Simulation summary

MACE-MPA-0 (machine-learned potential) predicts that the (112̄0) face of hexagonal Au-Ag compound AuAg (P6̄m2) (7.3-Å-thick slab) has a surface energy γ of 0.83 J m⁻².

BLYP predicts that a neutral Ge monovacancy (V_{Ge}) (site 1 of 2) in tetragonal HfZrGe₂O₈ (I4̄) (relative to the pure elements, supercell of 24 atoms) (remark: doubtful: it includes the strain energy of another functional's geometry) has a ΔEf of 9.99 eV.

PBE+D3(BJ) predicts that trigonal zirconium tin sulfide Zr₃SnS₈ (P3̄m1) has a DOS near EF (about ±0.4 eV) of 0.109 states/eV per atom.

DFT-PBEsol gives the (110) face of tetragonal ordered PbTe₀.₅S₀.₅ (P4/mmm) (12.6-Å-thick slab) an E_vac − E_CBM of 4.01 eV.